First-principles data

Crystal	Symmetry	Case	Theory	Electronic DOS in a window of about ±0.4 eV centered on the Fermi energy [states/eV per atom]	Strain energy [meV atom⁻¹]	Axial stress under uniaxial loading (tensile positive) [GPa]
In5AlN4P2	P3m1	+2% uniaxial strain along [11-20], other dimensions held	GGA-PBEsol	0.101	2.836	2.761